DFT results

Q: What does HSE06 on r2SCAN geometries give for a Ga atom (bonded to 4 O; 3.00 Å from the defect) at an O vacancy holding one H (charge -1; as H on metal; the missing O was bonded to 1 In, 1 Ga and 1 Zn; nearest metals In at 2.0 Å, Zn at 2.0 Å, Ga at 2.0 Å, Ga at 3.0 Å and Zn at 3.7 Å) in low-density a-InGaZnO4 (ρ = 4.75 g/cm³) (remark: such values missed their lab check; a learned potential made the glass; it may ionize in a larger cell; metals trap two of the electrons, and in HSE06 such forms are almost never as stable as charge +1)?
A: The quadrupole interaction constant C_Q of the ⁷¹Ga nucleus is -14.5 MHz.